MACE-MPA-0 (machine-learned potential) run on monoclinic Mg4NbOS4 (Cm, monoclinic) (remark: doubtful: the cell and its end members may not have kept one structure) finished: enthalpy of mixing ΔH_mix from the I4/m end members Mg4NbO5 and Mg4NbS5 = 102.2 meV/atom